Calculated properties

According to scattering in proportion to the density of states in r²SCAN with spin-orbit coupling, Cs3VSe4 (cesium vanadium selenide) (I-43m, #217) has a S (n-type, 10²¹ cm⁻³, 600 K, 1/τ ∝ DOS) of -51 μV/K and a S (p-type, 10²¹ cm⁻³, 600 K, 1/τ ∝ DOS) of 71 μV/K. According to scattering in proportion to the density of states in r²SCAN with spin-orbit coupling, Rb2Ni3S4 (rubidium nickel sulfide) (Fmmm, #69) (temperature: 600, doping: 21) has a S (n-type, 10²¹ cm⁻³, 600 K, 1/τ ∝ DOS) of -115 μV/K and a S (p-type, 10²¹ cm⁻³, 600 K, 1/τ ∝ DOS) of 127 μV/K. At the scattering in proportion to the density of states in r²SCAN with spin-orbit coupling level, Ba2TiSnO6 (barium titanium tin oxide) (Fm-3m, #225) (temperature: 600, doping: 21) shows a S (n-type, 10²¹ cm⁻³, 600 K, 1/τ ∝ DOS) of -224 μV/K and a S (p-type, 10²¹ cm⁻³, 600 K, 1/τ ∝ DOS) of 189 μV/K. According to scattering in proportion to the density of states in r²SCAN with spin-orbit coupling, TiSe3 (P21/m) (temperature: 600, doping: 21) has a S (n-type, 10²¹ cm⁻³, 600 K, 1/τ ∝ DOS) of -87 μV/K and a S (p-type, 10²¹ cm⁻³, 600 K, 1/τ ∝ DOS) of 55 μV/K. According to scattering in proportion to the density of states in r²SCAN with spin-orbit coupling, HfS3 (hafnium sulfide) (P2_1/m, #11) (temperature: 600, doping: 21) has a S (n-type, 10²¹ cm⁻³, 600 K, 1/τ ∝ DOS) of -35 μV/K and a S (p-type, 10²¹ cm⁻³, 600 K, 1/τ ∝ DOS) of 85 μV/K.